Simulation summary

## amorphous InGaZnO4 (cooled at 3 K/ps), O atom (bonded to 2 In and 1 Ga; 3.25 Å from the defect) at an O vacancy holding one H (charge +1; as H on metal; the missing O was bonded to 2 In and 1 Zn; nearest metals Zn at 1.8 Å, In at 2.1 Å, In at 2.1 Å, Ga at 3.3 Å and Zn at 3.5 Å)
r2SCAN results
remark: not checked against measurements; a learned potential made the glass; without the cell's charged background, about 0.2 eV higher per unit of positive charge; with the core hole its sign may differ
initial-state ΔBE(O 1s) vs. the O mean in the defect-free film: 0.04 eV
initial-state O 1s core-level binding energy shift relative to the same atom in the defect-free structure: 0.00 eV